Calculated properties

| compound | space group | case | theory | remark | result |
|---|---|---|---|---|---|
| rearranged form of amorphous HfO2 with F, then modified (added HF: 6.7 per nm²) | - | recoil ejection of HfF5 from the surface, recoil of 12.83 eV along the outward normal given to the entire HfF5 group with the ligands it shares with neighbours, 2 Hf–F and 3 F–Hf surface bonds, Hf 1.62 Å beneath the top atom, cell area 1.19 nm², 0 K, one trajectory | r2SCAN molecular dynamics | may be off, as the trajectory didn't conserve energy well; a learned potential made the glass | peak restoring force F_max on HfF5 5.31 eV/Å; Δz of HfF5 at F_max 0.43 Å; θ of ejected HfF5 (from the normal, on clearing the surface) 5 degrees; in-plane translational energy of HfF5 on leaving the surface 0.05 eV; internal (rotational + vibrational) kinetic energy of the ejected HfF5 as it comes clear 0.51 eV; kinetic energy of the substrate when the HfF5 group clears the surface 1.09 eV |
| cubic CuI | F-43m, cubic | sheared along [11-2] on (111), cell otherwise free to relax | r²SCAN | - | ΔV/V_0 at shear strain γ = 42% -4.1 %; ΔV/V_0 at shear strain γ = 45.5% -4.6 %; ΔV/V_0 at shear strain γ = 46.4% -4.7 %; ΔV/V_0 at shear strain γ = 47.2% -4.8 %; ΔV/V_0 at shear strain γ = 48.1% -4.7 % |
| SiH4 on F-covered, Si-terminated TiSi2(111) (C54 phase, F coverage 15.4 nm⁻²) | - | 1.36 nm² of surface per periodic cell | r2SCAN+rVV10//rev-vdW-DF2 | the same calculation in rev-vdW-DF2 missed its lab check on clean surfaces; the surface itself rearranges; the layer rearranges into a lower form than its reference; the layer has a lower arrangement that the search missed; may include a further rebuilding of the surface | energy of adsorption (negative = exothermic) -0.26 eV |
| pristine β-Si3N4(10-10) | - | Al atom (in CH3Al; bonded to C, and to 3 N of the surface) of reacted AlMe3 (split into CH3Al (on N) and 2 × CH3 (on Si)), coverage 0.76 × 10¹⁴ cm⁻² | HSE06 ΔSCF on r2SCAN+rVV10 geometries | its lab check passed, but had no case like this; its calibration, in a metal, may not carry over; other products may be lower | BE(Al 2p3/2) relative to E_vac of the surface prior to adsorption (single-line experimental calibration) 79.57 eV |
| H-terminated Si(111) with one H per top-layer Si atom | - | etch step (*Si)SiI3 + I(g) → *Si• + SiI4(g) (I• breaking the last Si-Si back bond; once the site has reacted with 2 HI), simulation cell with a 1.15 nm² cross-section parallel to the surface | rev-vdW-DF2//r2SCAN+rVV10 | r2SCAN+rVV10 missed its lab check on barriers; its electronic state is in doubt; other bonds change too; semilocal DFT tends to lower or remove radicals' barriers; the path was followed in a higher electronic state; without the halogen atom's spin-orbit coupling | saddle-point energy relative to the separated reactants 0.32 eV |
| clean (100) surface of copper | - | O atom (bonded to 2 H, and to Cu of the surface) of intact adsorbed H2O, coverage 0.99 × 10¹⁴ cm⁻² | PBEsol ΔSCF on r2SCAN+rVV10 geometries | not checked against measurements | work-function-corrected O 1s binding energy shift vs. O with 2 bonded H neighbours in H2O vapour (Φ of the adsorbate-free surface added) -1.98 eV |
| product complex of the vapor-phase ligand redistribution RhCl3 + Ga(CH3)3 → Rh(CH3)Cl2 + Ga(CH3)2Cl | - | 2S+1 = 1 | ωB97X-D3(BJ) | a ground state's spin is unsure | entropy difference ΔS vs. free reactants (298 K, 1 bar) -192.4 J/(mol K) |
| reaction Mo(CH2CHCH2)Cp(CO)2* → MoCp(CO)2* + CH2CHCH2* on Mo(110) precovered with 9.1 CO per nm² | - | 1.75 nm² of surface per periodic cell | harmonic transition-state theory on optB88-vdW//rev-vdW-DF2 | the same calculation in rev-vdW-DF2 missed its lab check on clean surfaces' barriers; the barrier may be far too high, as the path may not begin at the reactant's lowest pose; may be too fast, as any rise to the separated fragments isn't counted | base-10 logarithm of the forward reaction rate constant in s⁻¹ at 200 °C 2.3; base-10 logarithm of the forward reaction rate constant in s⁻¹ at 300 °C 4.2; base-10 logarithm of the forward reaction rate constant in s⁻¹ at 400 °C 5.6 |
| cubic ordered Ga0.875Al0.125As | F-43m, cubic | potassium interstitial (K_i), ordered phase of the alloy, optimal growth conditions for incorporation, K chemical potential -0.83 eV relative to its elemental reference | r2SCAN with HSE06 band edges | a lower state may be missing; not checked against measurements | formation energy in the +1 charge state with the Fermi level at the valence band maximum 2.51 eV; E_form (E_F at midgap) 3.25 eV |
| aqueous conversion of [RuO2(C6H6O7)(H2O)] (trigonal bipyramidal, triplet, ligand bound by 1 alcohol O and 1 carboxyl O, protonated at carboxyl O ×2) to [RuO(C6H6O7)(OH)2] (square pyramidal, singlet, ligand bound by 1 alcohol O and 1 carboxyl O, protonated at carboxyl O ×2) | - | balanced by liquid water; ligand, in any protonation state: citrate | ωB97M-V/SMD//B3LYP-D4 with 12 explicit outer waters and a learned potential's vibrations | not checked against measurements; unsure by about 10 kJ/mol | Gibbs energy change under standard-state conditions at 25 °C 15.0 kJ mol⁻¹ |
| rutile SnO2 | - | tantalum–gallium defect pair (Ta_Sn–Ga_Sn), minimum-energy configuration at every charge state | HSEsol | the supercell may bias an open shell's anisotropy; not checked against measurements | lowest eigenvalue of the elastic dipole tensor in charge state +1, with the Fermi level at the VBM (positive for lattice expansion) -13.8 eV; second-largest principal value of the elastic dipole tensor P_ij at q = +1 with the Fermi level at the valence band edge (positive sign for expansion) -10.3 eV; P_1 in the +1 charge state for E_F = E_v (elastic dipole principal values ordered P_1 ≥ P_2 ≥ P_3, positive for dilatation of the crystal) 0.4 eV |
| bare anatase TiO2(101) | - | reaction N2H4 → NHNH2* + H* (dissociative adsorption), 1.16 nm² cell | rev-vdW-DF2//r2SCAN+rVV10 | r2SCAN+rVV10 missed its lab check on barriers; a higher saddle may lie on the way | activation energy E_a measured from the adsorbed state 1.01 eV; saddle-point energy relative to the reactant asymptote -0.31 eV; energy barrier in the reverse direction 0.13 eV |